First-principles data

2H-silver gallium oxide (P6₃/mmc) / r2SCAN+rVV10 / modulus of rigidity (G) 48 GPa / Young modulus 131 GPa
hollandite-type KCr₄O₈ / DFT (r2SCAN) / modulus of rigidity (G) 59 GPa / Young modulus 158 GPa
Ba₃Au₄Ga₄ (Immm) / DFT (r2SCAN) / modulus of rigidity (G) 17 GPa / Young modulus 46 GPa
Sc8TiN6 (R-3) / r2SCAN+rVV10 / modulus of rigidity (G) 80 GPa / Young modulus 201 GPa